DFT results

Task: estimate the DFT-PBE result for the (11-20) surface of Li3ZnSn (R3m) (6.8 Å film).
Answer: surface energy σ 0.64 J/m2

Task: estimate the r2SCAN+rVV10 result for the (001) surface of Nb3Mo4 (C2/m) (7.1 Å film) (remark: doubtful: it includes the strain energy of another functional's geometry).
Answer: surface energy σ 3.37 J/m2

Task: estimate the PBE+D3(BJ) result for Sn₄C₃Ge(112̄0) (R3m, no. 160) (7.5 Å film) (remark: doubtful: it includes the strain energy of another functional's geometry).
Answer: surface energy σ 1.16 J/m2

Q: What does DFT-PBE give for AlCu₂InO₄(112̄0) (P3̄m1, no. 164) (7.8 Å film)?
A: The surface energy σ is 0.67 J/m2.

Q: What does MACE-MPA-0 (machine-learned potential) give for GaScN₂(112̄0) (R3m, no. 160) (8.3 Å film)?
A: The surface energy σ is 1.23 J/m2.

Task: estimate the DFT-PBE result for Hf₂Cd(001) (I4/mmm, no. 139) (6.9 Å film).
Answer: surface energy σ 2.61 J/m2

Task: estimate the SevenNet-l3i5 (machine-learned potential) result for α-Li₂O(110) (11.5 Å film).
Answer: surface energy σ 0.90 J/m2

Task: estimate the DFT-PBEsol result for CdZn₄S₅(112̄0) (R3m, no. 160) (5.8 Å film).
Answer: surface energy σ 0.48 J/m2